Calculated properties

K2LiZnF6 (Fm-3m, No. 225) by r2SCAN -> spin-wave stiffness coefficient 482 meV Å², magnetic exchange stiffness (Aex) 1.5 pJ/m
YScOsO6 (P-31c) by r2SCAN -> spin-wave stiffness coefficient 243 meV Å², magnetic exchange stiffness (Aex) 1.7 pJ/m
Ag3RhCl2F6 (C2/m) by r2SCAN -> spin-wave stiffness coefficient 163 meV Å², magnetic exchange stiffness (Aex) 0.53 pJ/m
LaMgIrO6 (P312, No. 149) by r2SCAN -> spin-wave stiffness coefficient 100 meV Å², magnetic exchange stiffness (Aex) 0.66 pJ/m
MnIrAsO6 (P-31c, No. 163) by r2SCAN -> spin-wave stiffness coefficient 582 meV Å², magnetic exchange stiffness (Aex) 7.2 pJ/m
Ca4Ag3F12 (Im-3, No. 204) by r2SCAN -> spin-wave stiffness coefficient 25 meV Å², magnetic exchange stiffness (Aex) 0.03 pJ/m
Cs5IrO6 (C2/m, No. 12) by r2SCAN -> spin-wave stiffness coefficient 105 meV Å², magnetic exchange stiffness (Aex) 0.32 pJ/m
LaAg2F6 (C2/m, No. 12) by r2SCAN -> spin-wave stiffness coefficient 104 meV Å², magnetic exchange stiffness (Aex) 0.27 pJ/m
VCrNiIr (Pmmm, No. 47) by r2SCAN -> spin-wave stiffness coefficient 661 meV Å², magnetic exchange stiffness (Aex) 7.4 pJ/m
VPN3 (Amm2) by r2SCAN -> spin-wave stiffness coefficient 179 meV Å², magnetic exchange stiffness (Aex) 1.1 pJ/m
LiPtTeO6 (P-31c) by r2SCAN -> spin-wave stiffness coefficient 317 meV Å², magnetic exchange stiffness (Aex) 1.2 pJ/m
YSc3Ga2 (Pmc21) by r2SCAN -> spin-wave stiffness coefficient 676 meV Å², magnetic exchange stiffness (Aex) 4.4 pJ/m